compound  symmetry  functional  bulk modulus [GPa]
GaZn$_2$Ta  P4/mmm  r2SCAN  148
V4AuGeC2  P-6m2  r2SCAN  201
Ni2ZrTe3  P21/m  r²SCAN+rVV10  32
Na$_2$SnB$_2$O$_6$  R-3  r2SCAN  94
PaNa$_3$S$_4$  Cmmm  r2SCAN  38
La$_8$NTe$_3$S$_3$  R-3m  r²SCAN+rVV10  63
Zn$_4$AgBa$_5$  P4/mmm  r2SCAN  23
C$_6$H$_{12}$Cl$_2$MnN$_4$O$_2$  P2$_1$/c  r²SCAN+rVV10  17